Simulation summary

compound; space group; system; theory; remark; result
Pd4CuIn3; P4/mmm; Cd substituting for Pd (8-fold site), 1 in 16; PET-OMat-S (machine-learned potential); -; substitution energy 1.48 eV
ordered In₀.₇₅Ga₀.₂₅P; I2₁2₁2₁, orthorhombic; neutral phosphorus vacancy (next to 2 Ga and 2 In), 32 atoms per supercell, pure elements as reference; PBEsol+D3(BJ); doubtful: it includes the strain energy of another functional's geometry; E_form 2.67 eV
orthorhombic GeSe; -; niobium dopant on a germanium site, Nb doping level: 25%; rVV10; doubtful: a missing or small moment may come from starting with too little spin, or none; calculated energy gap between occupied and unoccupied states 0.000 eV
(010)-oriented Pt₃Mn₂Ti surface; Cmmm, orthorhombic; t_film = 5.9 Å; DFT-LDA; "not the ground state; doubtful"; mean density of states in a window of roughly ±0.2 eV centred on E_F 0.765 states/eV per atom